- 7-layer stack of BN in Ab Bc Ca Ab Bc Ca Ab stacking, sites lettered from the bottom, anions in capitals: rev-vdW-DF2 with spin-orbit coupling (remark: not checked against measurements) change in average atomic-site electrostatic potential from layer 1 to layer 2 (numbered from the bottom up) 163.1 mV, change in average atomic-site electrostatic potential from layer 2 to layer 3 (numbered from the bottom up) 143.6 mV, change in average atomic-site electrostatic potential from layer 3 to layer 4 (numbered from the bottom up) 142.2 mV, change in average atomic-site electrostatic potential from layer 4 to layer 5 (numbered from the bottom up) 141.9 mV, change in average atomic-site electrostatic potential from layer 5 to layer 6 (numbered from the bottom up) 140.0 mV, change in average atomic-site electrostatic potential from layer 6 to layer 7 (numbered from the bottom up) 108.0 mV